DFT results

Formula; Symmetry; Case; Theory; Result
HfMn4W; #216; [111] axis strained uniaxially by +1.5%; PET-OMAD-S (machine-learned potential); volume 12.8 Å³ per atom
L11 CuPt; #166; (10-10) biaxial strain, ε = -1.6%; OFR2; "density of states within about 0.2 eV of the Fermi level 0.443 states/eV per atom; mean Fermi velocity 7.100 10⁵ m/s; energy relative to the unstrained cell 7.632 meV/atom; mean in-plane stress, positive in tension -6.234 GPa"
C18H10F3NO6S4; #2; under 3 GPa; HSE06+D3(BJ); calculated band gap 1.75 eV
Al4CN2O; #121; -; RPA@r2SCAN; formation energy -1.53 eV per atom